DFT results

compound	space group	system	functional	remark	result
Ni2Al3	P-3m1	In migration by the vacancy mechanism, starting from In on Ni's site and a vacancy of Ni, whose lowest pair has In moved to Al's site	r2SCAN	-	μ(In) in the lowest-energy state 0 μB; ΔV_rel (ground state) 10.7 Å³; d_min(In-Ni) in the lowest-energy configuration 2.71 angstrom; d_min(In-Al) in the lowest-energy configuration 2.72 angstrom
OH-terminated amorphous SiO2 (4.1 OH nm⁻²)	-	band of the rock of CH2 bonded to C and N (mixed with the rock of CH2 bonded to two C; bend of OH bonded to Si; the higher in wavenumber of 2 such; one mode per cell) at the reacting site after the step O-H* + SiMe3(NC4H8) → O-SiMe2(NC4H8)* + CH4, 1.5 nm² surface cell	rev-vdW-DF2	such values missed their lab check in r2SCAN+rVV10; one small patch, and a learned potential made the glass; the product may have lower forms	harmonic normal-mode frequency 1143 cm^-1